* Li2O7Si3 in Pbcm, No. 57, uniaxial strain ε = -1.6% along [100]: hybrid DFT (HSE06) electron band mass 0.54 m₀